RPBE on r2SCAN+rVV10 geometries run on one Mg atom on defect-free freestanding single-layer GaSe (remark: the same calculation in r2SCAN+rVV10 missed its lab check; a lower state that displaces an atom of the sheet isn't counted) finished: binding energy (at its deepest site, against the free atom, positive if bound) = -0.07 eV